DFT results

## MgTiCu4 [F-43m]
DFT (r2SCAN) results
energy of formation: -0.07 eV per atom

## Sn2GeSi [P-4m2], -1% biaxial strain in the (001) plane
TASK results
calculated smallest direct gap: 0.720 eV

## Ga4TeSe2S [Pm]
DFT (LDA) results
volume: 24.4 Å³ per atom

## AcOH [R-3m]
AM05 results
calculated smallest direct gap: 3.586 eV

## W2MoS6 [Cm]
HSE06+D3(BJ) results
volume: 16.7 Å³ per atom

## InAlPAs [Pmc21], on the lattice of InAlPSb
DFT (r2SCAN) results
calculated band gap: 0.84 eV

## GdSeF [P4/nmm], on the lattice of GdSF
hybrid DFT (HSE06) results
largest spin moment on one atom: 6.977 μB

## LiS (lithium disulfide) [P-6m2]
DFT (LDA) results
volume: 15.9 Å³ per atom